compound & symmetry & case & functional & result \\
\hline
BeZn2TeSe2 & Cm & - & mBEEF & orientationally averaged effective hole mass (harmonic average) 0.350 m_0 \\
Ca$_{2}$PbI$_{6}$ & P-31m & 2D form, 2 monolayers & vdW-DF3-opt1 & electron effective mass 0.76 m_0 \\
ordered Zr$_{0.8}$Ti$_{0.2}$In & P4/mmm & neutral V$_{\mathrm{Ti}}$, supercell size: 40 atoms & DFT (r2SCAN) & avg. 1NN radial relaxation around the defect (+ outward, − inward) -0.044 Å; maximum host-atom displacement Δr$_{max}$ 0.096 Å \\
Nb$_{8}$C$_{3}$N$_{5}$ & Amm2 & Cl$_{\mathrm{C}}$ (site 2 of 3), 1 out of 6 & r²SCAN+D3(BJ)-ATM & DOS near E$_{F}$ (about ±0.4 eV) 0.328 states/eV per atom \\